Computed values

At the r2SCAN+rVV10 level, a (01-12)-oriented Ir9MnMo2 surface in R-3m shows a surface energy σ of 3.26 J m⁻².
According to DFT (r2SCAN), a (010)-oriented ordered Rb3AsTe0.5Se1.5S2 surface in P-1 has a surface energy σ of 0.19 J m⁻².
At the r2SCAN+U level, a (001)-oriented MgO4SiV surface in Imma (remark: may be polar) shows a surface energy σ of 1.41 J m⁻².
According to DFT (r2SCAN), a (101)-oriented BaCdO2 surface in I-42d (remark: perhaps lowered by a distortion) has a surface energy σ of 0.69 J m⁻².